Calculated properties

Fe(BC4N4)2·2H2O (I-42d) | r2SCAN+rVV10 | V_zz at the O nucleus -13.7 ×10²¹ V/m² | asymmetry parameter of the electric field gradient at O 0.60 | modulus of the oxygen nuclear quadrupole coupling e²Qq/h 8.51 MHz | max. NQR freq. (O) 2.40 MHz | V_zz at the H nucleus 3.29 ×10²¹ V/m² | asymmetry parameter of the electric field gradient at H 0.15